First-principles data

- ZnC (zinc carbide) (space group P3̄m1, trigonal), Si on the C site, substitution level 1/18: r²SCAN+D3(BJ) substitution energy 3.19 eV
- Pd₆Sn₂P (palladium tin phosphide) (space group P31m, trigonal), neutral C interstitial defect, supercell size: 27 atoms, reference: pure elements: r2SCAN energy of formation 3.74 eV